First-principles data

compound, space group, case, theory, remark, result, experimental value
Ag3Cu, "I4/mmm, #139", -, r²SCAN, -, ρλ perpendicular to the c-axis 8.332 10⁻¹⁶ Ω m²; ρ0λ along c 8.292 10⁻¹⁶ Ω m², -
Be2HgZnSe4, "P3m1, #156", -, PET-OMat-S+D3(BJ) (machine-learned potential), -, enthalpy of formation -0.49 eV atom⁻¹, -
CdZn4Se2Te3, "R3m, #160", uniaxial strain ε = -2% along [1-100], HSE06, -, calculated band gap 1.01 eV, -
Sc2TiC2, "C2/c, #15", -, MACE-MPA-0 (machine-learned potential), -, enthalpy of formation -0.63 eV atom⁻¹, -
RbPtO6Br, "P312, #149", -, r²SCAN, -, cell volume per atom 15.7 Å³ per atom, -
MgZnGeO4, Imma, -, rigid-ion Morse (force field), -, "arithmetic mean of the Voigt and Reuss shear moduli 78.11 GPa; aggregate Young's modulus Y (VRH) 203.7 GPa; largest normal-mode wavenumber at the simulation cell's Brillouin-zone center 849.0 cm⁻¹; Poisson's ratio (Voigt–Reuss–Hill average) 0.304; speed of sound (longitudinal, polycrystalline) 7.322 km s⁻¹; shear sound speed (polycrystalline) 3.886 km s⁻¹", -
Pd3Au3Cu3In2Sn, "P-1, #2", -, HSE06, -, calculated band gap 0.00 eV, -
WPt2, Immm, +3% biaxial strain in the (001) plane, EAM (force field), -, lowest optical phonon frequency at Γ (imaginary shown as negative) 35.86 cm⁻¹, -
Pb5SSeTe3, "R3m, #160", -, LAK, doubtful: it includes the strain energy of another functional's geometry, enthalpy of formation -0.44 eV atom⁻¹, -
Ba2N2F, C2/c, -1% biaxial strain in the (001) plane, HSE06, -, cell volume per atom 19.9 Å³ per atom, -
bcc tungsten, -, -, PBEsol, -, electron-phonon interaction constant lambda 0.299; mean free path of electrons at room temperature 17.29 nm, electron–phonon coupling constant = 0.28 (by McMillan's formula)
Ge4S2SeTe, "Cm, #8", at a pressure of 2 GPa, HSE06, -, calculated band gap 0.40 eV, -
Sn2GeSi, R3m, -, MS1, -, enthalpy of formation 0.16 eV atom⁻¹, -
BaTeSe2, "P4mm, #99", +2% (001) biaxial strain, WC, -, cell volume per atom 31.8 Å³ per atom, -
Ni2Ag2Zn, "I4/mmm, #139", -, HSE06, -, "elastic stiffness constant C33 147.8 GPa; elastic stiffness constant C44 70.17 GPa; Poisson's ratio (Voigt–Reuss–Hill average) 0.327; speed of sound (longitudinal, polycrystalline) 4.413 km s⁻¹; shear sound speed (polycrystalline) 2.239 km s⁻¹; Debye temperature from elastic constants 311.2 K", -
ordered Zr0.5Ti1.5C, "Pm, #6", -, PBEsol, -, electron-phonon interaction constant lambda 0.307; mean free path of electrons at room temperature 5.610 nm, -
alpha-O, C2/m, at 4.5 GPa, PBEsol+D3(BJ), -, largest atomic spin magnetic moment 0.810 μ_B, -
La2Cu, R-3m, -, HSE06, -, mean density of states in a window of roughly ±0.2 eV centred on EF 1.048 states/eV per atom; mean magnitude of the group velocity on the Fermi surface 3.818 10⁵ m/s, -
Sc2ZrGa, "P4/mmm, #123", -, SevenNet-l3i5 (machine-learned potential), -, "elastic stiffness constant C44 20.78 GPa; Poisson's ratio (Voigt–Reuss–Hill average) 0.340; speed of sound (longitudinal, polycrystalline) 4.187 km s⁻¹; shear sound speed (polycrystalline) 2.062 km s⁻¹; Debye temperature from elastic constants 245.7 K", -
ordered Ge0.75Sn0.25C, "Pm, #6", -, r²SCAN, -, cell volume per atom 14.2 Å³ per atom, -
FrPtF6, "R-3m, #166", +2% (0001) biaxial strain, PBEsol, -, mean density of states in a window of roughly ±0.2 eV centred on EF 1.721 states/eV per atom; energy relative to the unstrained structure 0.977 meV atom⁻¹; average of the two in-plane principal stresses (tension taken as positive) 0.275 GPa, -
Zn4S3Te, R3m, -4.5% uniaxial strain along [0001], HSE06, -, calculated minimum direct band gap 1.431 eV; energy relative to the unstrained structure 15.24 meV atom⁻¹; stress along the uniaxial loading direction (positive for tension) -4.823 GPa, -
W3NbC4, "Cmm2, #35", -, HSE06, -, calculated band gap 0.00 eV, -
B27 titanium monosilicide, -, +0.5% (001) biaxial strain, r²SCAN, without LO-TO splitting, highest optical phonon frequency at Γ 457 cm⁻¹, -
ordered In0.8Ga0.2As, "Imm2, #44", uniaxial strain ε = -3% along [100], r²SCAN, -, cell volume per atom 26.9 Å³ per atom, -
Ti2N2O, "Fmmm, #69", -, r²SCAN, -, cell volume per atom 14.1 Å³ per atom, -
Zr6CN5, "R32, #155", at the lattice parameters of Nb6CN5, HSE06, -, calculated band gap 0.00 eV, -
In2CuAg, "Pm, #6", -, PBEsol, -, crystallographic density Dx 8.774 g/cm^3; mean distance to the closest neighbouring atom 2.758 angstrom; cell angle beta (conventional cell) 101.0 °; mean bond length between the Ag site and its 13 nearest neighbours 2.932 angstrom, -
hexagonal diamond silicon, "P63/mmc, #194", "+3% shear, axes [1-100] and [0001]", HSE06, -, lowest optical phonon frequency at Γ (imaginary shown as negative) 107.9 cm⁻¹, -
CsLiSeO4, F-43m, -, PBEsol, doubtful, hole eff. mass (directional harmonic avg.) 2.732 m₀, -
BaZn2Si2, P-3m1, -, PBEsol, without LO-TO splitting, highest optical phonon frequency at Γ 282 cm⁻¹, -
TaTiWMo, "F-43m, #216", -, MS2, -, mean density of states in a window of roughly ±0.2 eV centred on EF 1.167 states/eV per atom; mean magnitude of the group velocity on the Fermi surface 5.216 10⁵ m/s, -